| Crystal | Space group | Theory | E$_f$ [eV atom⁻¹] |
|---|---|---|---|
| WRh$_4$ | #87 | SevenNet-l3i5 (machine-learned potential) | -0.2 |